| Formula | Symmetry | Method | Result |
|---|---|---|---|
| Ba3Ag3Zn8 | Immm | r2SCAN meta-GGA | colour CIELAB (L*) 78; colour CIELAB (a*) 3; colour CIELAB (b*) 0.00; colour CIELAB (C*) 3 |
| lanthanum europium telluride LaEuTe2 | R-3m, No. 166 | r²SCAN+rVV10 | net moment 0.00 μB/atom |
| barium neptunium molybdenum oxide BaNpMoO6 | C2, No. 5 | r²SCAN+U | magnetisation 0.23 T |
| barium strontium copper germanide BaSrCuGe3 | Fmmm, No. 69 | r2SCAN meta-GGA | wavelength (dip in reflectance) 420 nm; reflectance (dip in reflectance) 38 % |